{"compound": "trigonal In3Al3Sb2As4", "space_group": "P3m1", "method": "HSE06", "isotropic aggregate VS [km s⁻¹]": 2.603, "θD from elastic constants [K]": 284.7}